Calculated properties

V6MoRu in #123, substitutional Ti impurity at the vanadium site (Ti(V)) (site 1 of 3), substitution level 1/24 by HSE => ΔE_sub 0.6 eV
PtSnS in #29 by DD-RSH-CAM => calculated max. energy gap near EF 0.798 eV, calculated electronic gap between occupied and empty levels 0.798 eV
HfZrVTe6 in #146 by r²SCAN+D3(BJ) => volume per atom 29 Å^3/atom
Y8Sb3Te4 in #12, substitutional Bi impurity at the Sb site (Bi(Sb)) (site 1 of 2), substitution level 1/6 by GGA-PBEsol => ΔE_sub 0.6 eV
LaIr3Zn2 in #191, neutral missing Ir atom (v(Ir)), 36-atom simulation cell by vdW-DF-C09 => average DOS within approximately ±0.4 eV of the Fermi level 0.738 states/eV per atom
YScGa in #129 by r²SCAN => average DOS within approximately ±0.4 eV of the Fermi level 1.056 states/eV per atom
MgScS2 in #166 by HSE (remark: doubtful: it includes the strain energy of another functional's geometry) => formation enthalpy -1.7 eV/atom
ordered In0.25Al0.75P0.5As0.5(010) surface in #8, film 10.0 angstroms in thickness by HSE => E_surf 0.8 J/m²
Cu3Au-type PtCu3, substitutional Zr impurity at the Pt site (Zr(Pt)), substitution level 1/8 by HSE => average DOS within approximately ±0.4 eV of the Fermi level 0.263 states/eV per atom
Ga4PAs3 in P3m1, neutral As vacancy (site 1 of 6), 48-atom cell by HSE (remark: doubtful) => net spin magnetization integrated over the cell 1 μB, maximum local spin moment 0.125 μB
ordered In0.625Ga0.375Te0.5Se0.5 in #8, neutral missing In atom (v(In)) (site 5 of 5), supercell size: 48 atoms, reference: pure elements by r²SCAN+rVV10 (remark: doubtful: it includes the strain energy of another functional's geometry) => formation energy E_f 3.4 eV
YRh2Bi2(010) surface in #59, film 9.5 angstroms in thickness by HSE => work function Φ 3.6 eV
Fe3Co3Ga2 in #47 by rev-vdW-DF2 (remark: doubtful: it includes the strain energy of another functional's geometry) => formation enthalpy -0.1 eV/atom
NbPd2Al3(101) surface in #123, film 5.6 angstroms in thickness by r²SCAN => work function Φ 4.5 eV
YFBr2, neutral missing Y atom (v(Y)) in a sheet, 36-atom simulation cell by r²SCAN => VBM depth below vacuum 7.0 eV
ordered Si3.5Ge1.5C2 in #1, substitutional B impurity at the C site (B(C)) (site 1 of 4), substitution level 1/8 by GGA-PBEsol => ΔE_sub -0.4 eV
CaPd2P2 in #10, neutral missing Ca atom (v(Ca)), supercell size: 30 atoms, reference: pure elements by MS1 (remark: doubtful: it includes the strain energy of another functional's geometry) => formation energy E_f 2.8 eV
Hf2TiMoN2(010) surface in #38, film 7.5 angstroms in thickness by TM => work function Φ 3.9 eV
Mg2Pt2ZnIn in #115 by HSE => volume per atom 20 Å^3/atom
In4Ga3P3As4 in #8, substitutional Zn impurity at the In site (Zn(In)) (next to 3 As and 1 P), substitution level 1/12 by DFT-LDA (remark: doubtful: it includes the strain energy of another functional's geometry) => ΔE_sub 0.3 eV
CaCu6O8 in #225, neutral missing O atom (v(O)), 30-atom simulation cell by r²SCAN+D4 => average DOS within approximately ±0.4 eV of the Fermi level 0.450 states/eV per atom
CrPd8(100) surface in #139, film 8.2 angstroms in thickness by r²SCAN (remark: not the ground state) => E_surf 1.8 J/m²
BeZnS2 in I-42d, (110) surface, 5.4 Å film by r²SCAN => E_surf 0.6 J/m²
ZrNi4Cu in #216, substitutional Pd impurity at the Ni site (Pd(Ni)), substitution level 1/16 by WC => average DOS within approximately ±0.4 eV of the Fermi level 0.717 states/eV per atom
ordered Ga0.8Al0.2P0.8Sb0.2 in #8 by r²SCAN (remark: doubtful) => direction-averaged hole mass mh (harmonic mean) 0.297 mₑ
TiV3(001) surface in #63, film 4.2 angstroms in thickness by r²SCAN+rVV10 => average DOS within approximately ±0.2 eV of the Fermi level 1.046 states/eV per atom
PdAg3 in #194, substitutional Li impurity at the Ag site (Li(Ag)), substitution level 1/18 by GGA-PBEsol => average DOS within approximately ±0.4 eV of the Fermi level 0.288 states/eV per atom
ordered Mg0.25Cd0.125Zn0.625O in #6 by mBJ => direction-averaged hole mass mh (harmonic mean) 1.225 mₑ
ordered Zn0.25Cd0.75GeN2 in #1 by SevenNet-0 (machine-learned potential) => volume per atom 13 Å^3/atom
KHI2 in #140 by vdW-DF3-opt1 => volume per atom 32 Å^3/atom
W3RuIr2(101) surface in #123, film 10.7 angstroms in thickness by HSE => work function Φ 4.6 eV
CoNiSi4 in #59 by DFT-LDA => calculated band gap Eg 0.0 eV